Calculated properties

AlGaN₂ in Pmn2₁, #31, biaxially strained by +0.8% in the (001) plane; SevenNet-0+D3(BJ) (machine-learned potential); energy relative to the unstrained cell: 1.773 meV/atom; mean in-plane stress, positive in tension: 3.227 GPa
PbSi9 in I-4, +5.4% shear strain between [110] and [001]; DFT (r2SCAN); energy relative to the unstrained cell: 14.33 meV/atom; shear stress: 3.937 GPa
Bi₂SbTe₃ in P3m1, #156, biaxially strained by +2% in the (0001) plane; PET-OMAD-S+D3(BJ) (machine-learned potential); energy relative to the unstrained cell: 2.542 meV/atom; mean in-plane stress, positive in tension: 0.680 GPa
Si2GeO6 in C222, +0.8% biaxial strain in the (001) plane; DFT (PBEsol); energy relative to the unstrained cell: 0.552 meV/atom; mean in-plane stress, positive in tension: 0.920 GPa